formula  case  functional  remark  bulk energy difference ΔE, parent phase minus monoclinic (P21/c) phase [meV per cation]
isolated HfO₂(101) slab of 6 cation layers cleaved from the bulk polar orthorhombic Pmn21 phase  indexed on a 3.4 × 5.1 × 3.8 Å cell, with 1 H2O taken up on each face per 26 Å² cell, faces named by its polarization as cut  HSE06 on r2SCAN+rVV10 geometries  not checked against measurements  135.6